1. amorphous SiO2 surface with an OH density of 4.1 nm⁻², reaction [C5H7O2]* + MoO2Cl2 → Cl* + [C5H7O2]MoO2Cl* at a full inhibitor layer of acetylacetone (enol) (bound by Hacac → C5H7O2* + H*; 0.7 per nm²), at a gas pressure of 10 Pa, in a 1.45 nm² simulation cell: transition-state theory on HSE06-D3(BJ)//r²SCAN+rVV10 (remark: not checked against measurements; one patch of a glass that a learned potential made; the slab has a lower form; with estimated vibrations) log10[k(400 °C)/s⁻¹] for the adsorbed precursor state reacting 0.5
2. non-crystalline Si3N4 with 4.3 surface NH2 and 4.3 surface NH per square nanometer, reaction [C2H3O2]* + Ru(tmm)(CO)3 → [C2H3O2]Ru(tmm)(CO)2* + CO (Ru(tmm)(CO)3 = tricarbonyl(trimethylenemethane)ruthenium) at a full inhibitor layer of acetic acid (bound by AcOH + NH2* → C2H3O2* + NH3; 4.3 per nm²), less one molecule per cell,, at a gas pressure of 10 Pa, in a 1.16 nm² simulation cell: transition-state theory on ωB97M-V//r²SCAN+rVV10 (remark: not checked against measurements; an unconfirmed saddle; its edge-sharing tetrahedra may be unusually reactive; one patch of a glass that a learned potential made; the slab has a lower form; with estimated vibrations) log10[k(250 °C)/s⁻¹] for the adsorbed precursor state reacting -1.8